Simulation summary

Within DFT (r2SCAN), ThU3S4 (space group Cmmm) is found to have a magnetisation μ_0M of 0.18 T and a degree of spin polarisation at the Fermi energy of 6 %.
Within r2SCAN+rVV10, Rb2MnSe3 (space group Cmcm) is found to have a magnetisation μ_0M of 0.19 T and a degree of spin polarisation at the Fermi energy of 95 %.
TiPdCuAu (space group I-4m2) was studied in DFT (r2SCAN), where its magnetisation μ_0M equals 0.12 T and its degree of spin polarisation at the Fermi energy equals 29 %.
Within DFT (r2SCAN), tetragonal antiperovskite Cr3AsN is found to have a magnetisation μ_0M of 0.21 T and a degree of spin polarisation at the Fermi energy of -13 %.
Within r2SCAN+rVV10, CsCdPdBr6 (space group C2) is found to have a magnetisation μ_0M of 0.036 T.
YFe5 (space group F-43m) was studied in DFT (r2SCAN), where its magnetisation μ_0M equals 1.64 T and its degree of spin polarisation at the Fermi energy equals -83 %.
Na3InCr2Se6 (space group C2/m) was studied in DFT (r2SCAN), where its magnetisation μ_0M equals 0.27 T.
NaCoVSe3 (space group P21/m) was studied in DFT (r2SCAN), where its magnetisation μ_0M equals 0.072 T and its degree of spin polarisation at the Fermi energy equals -35 %.